Calculated properties

low-cristobalite SiO$_2$(101) (single-silanol coverage: 4.9 nm⁻²), band of the antisymmetric Hf-Cl stretch of Cl bonded to Hf (one mode per cell) at the reacting site after the step Ta-O-H* + HfCl4 → Ta-O-HfCl3* + HCl (earlier: TaCl5 binds at O-H and loses Cl as HCl, then H2O replaces the grafted group's Cl with OH, releasing HCl (four times)), simulation cell of 1.6 nm² by r2SCAN+rVV10 (remark: not checked against measurements; the product may have lower forms; less sure, as it couples to atoms that were held) => integrated IR absorption intensity per cell, polarised along the surface normal 8.8 km/mol
otherwise H-terminated Si(001)-2×1, band of the wag of BH2 bonded to two Si (one mode per cell) at the reacting site after the step BH3(g) → BH2* + H* (at neighbouring atoms of two dimers in one row (bare Si and bare Si)), simulation cell of 2.4 nm² by PBEsol (remark: not checked against measurements; the product may have lower forms; rough, from few k-points) => total in-plane IR intensity per cell (both components added) 51 km/mol